Calculated properties

DFT-PBEsol predicts that TaMo5W3 in Imm2 has a density of states within about 0.2 eV of the Fermi level of 0.458 states/eV per atom.
DFT-HSE06 gives trigonal InVW in No. 156 (on the lattice of VWAl) a density of states within about 0.2 eV of the Fermi level of 0.151 states/eV per atom and a mean Fermi velocity of 7.136 10⁵ m/s.
DFT-HSE06 predicts that orthorhombic BCaF$_{5}$ in No. 31 has a calculated smallest direct gap of 10.12 eV and a median energy of the optical transitions of 19.63 eV.
r²SCAN+rVV10 gives BePb3S2Se2 in R3m a calculated band gap of 1.10 eV.
DFT-r2SCAN gives monoclinic Ag$_{7}$Zn$_{3}$ in No. 12 (-2% biaxial strain in the (001) plane) a calculated band gap of 0.00 eV.
PET-OMat-S (machine-learned potential) predicts that cubic NbPt$_{2}$ in No. 227 (on the lattice of NbNi2) has a shear modulus (Hill average) of 284.7 GPa, a Young's modulus (Hill average) of 757.4 GPa, an elastic constant C11 of 1036 GPa, an elastic constant C12 of 596.5 GPa, an elastic constant C44 of 338.7 GPa and a Poisson's ratio (Hill average) of 0.330.
HSE06+D3(BJ) gives Ga5Al3Te3Se5 in P3m1 (+3.6% shear strain between [11-20] and [1-100]) a calculated smallest direct gap of 1.170 eV.
DFT-PBEsol gives hexagonal Ga$_{2}$La in No. 191 a lowest optical phonon at the zone centre (negative if imaginary) of 55.82 cm⁻¹.
DFT-PBEsol predicts that rhombohedral Al$_{4}$Rh$_{3}$ in No. 166 has a volume of 14.5 Å³ per atom.
DFT-PBEsol predicts that YIr2GeP in I4mm has a density of states within about 0.2 eV of the Fermi level of 0.350 states/eV per atom.
DFT-PBEsol gives tetragonal Al$_{2}$PSb in No. 122 (-0.8% uniaxial strain along [100]) (remark: doubtful) a mean electron effective mass of 0.37 electron masses.
r²SCAN+rVV10 predicts that rhombohedral InRh$_{4}$Sc$_{2}$Zn in No. 166 has a volume of 15.4 Å³ per atom.